PET-OMat-S (machine-learned potential) gives an Al dopant on a Zn site (Al$_{\mathrm{Zn}}$) in tetragonal Ga$_2$MnZn (P4/mmm, no. 123) (1-in-8 replacement) a substitution energy of -0.03 eV. r2SCAN meta-GGA gives a neutral Ga vacancy (V$_{\mathrm{Ga}}$) in orthorhombic Al$_5$GaN$_6$ (Amm2, no. 38) (48-atom supercell, elemental reference states) a formation energy of 6.10 eV. DFT (PBEsol) gives a (110)-oriented orthorhombic OSc$_4$ surface (Cmce, no. 64) (8.4 Å thick film) a work function of 2.93 eV. AM05 predicts that chalcostibite copper antimony disulphide has a calculated widest gap near the Fermi level of 0.710 eV and a calculated gap between filled and empty levels of 0.710 eV. Experimentally, it has a band gap of 1.5 eV. r2SCAN meta-GGA gives trigonal CuGaGe$_3$ (P3$_1$21, no. 152) a formation energy of 0.24 eV per atom. PBEsol+U gives a (010)-oriented double perovskite In$_2$MnNiO$_6$ surface (8.0 Å thick film) an electron affinity of 5.20 eV. r2SCAN meta-GGA predicts that a neutral Nb-on-Cr antisite defect (Nb$_{\mathrm{Cr}}$) in a sheet of Cr$_2$NbSe$_6$ (periodic cell with 27 atoms) (remark: doubtful) has a net spin moment of the cell of 12.74 μB. HSE06 hybrid DFT predicts that tetragonal Cl$_4$K$_2$Ni (I4/mmm, no. 139) has a largest spin moment on one atom of 1.746 μB. rev-vdW-DF2 predicts that monoclinic ordered Sr$_{1.5}$Ca$_{0.5}$Pd$_2$CuGe$_3$ (Cm, no. 8) (remark: doubtful: it includes the strain energy of another functional's geometry) has a formation energy of -0.55 eV per atom. AM05 gives trigonal BaSi2 (P-3m1) a density of states within about 0.4 eV of the Fermi level of 0.324 states/eV per atom. HSE12s gives a (001) slab of AsMgPd$_2$ (film thickness ~8 Å, plane indexed on the ordered lattice, In replacing the outermost Mg atoms) a work function of 4.73 eV. HSE06 hybrid DFT predicts that orthorhombic CoK$_2$S$_2$ (Ibam, no. 72) (remark: not the ground state) has a lattice constant a of 6.777 Å, a lattice constant b of 12.64 Å and a lattice constant c of 6.187 Å. HSEsol gives tetragonal KMoRb$_2$Se$_4$ (I$\bar{4}$2m, no. 121) a largest spin moment on one atom of 0.811 μB. DD-RSH-CAM gives a neutral H interstitial in CsB3H8 (Cmcm) (72-atom cell) (remark: doubtful) a calculated widest gap near the Fermi level of 3.820 eV. mBEEF gives monoclinic La$_4$MoS$_2$SeTe$_8$ (Cm, no. 8) a spin polarisation near the Fermi level of -12.47 % and a largest spin moment on one atom of 0.858 μB. HSE06 hybrid DFT gives monoclinic GaNi$_2$Ru$_2$Y$_4$ (Cm, no. 8) a density of states within about 0.4 eV of the Fermi level of 0.502 states/eV per atom.